{"compound": "rhombohedral Li₅NCl₂", "space_group": "R-3m", "method": "r2SCAN", "mean atomic volume [Å³/atom]": 13.5}
{"compound": "orthorhombic Nb₂SbO₇F", "space_group": "Cmmm", "method": "r2SCAN", "mean atomic volume [Å³/atom]": 12.0}
{"compound": "orthorhombic Ca₃MgO₄", "space_group": "Cmmm", "method": "r2SCAN", "mean atomic volume [Å³/atom]": 12.7}
{"compound": "trigonal BiGeTe₃", "space_group": "P-31m", "method": "r2SCAN+rVV10", "mean atomic volume [Å³/atom]": 34.0}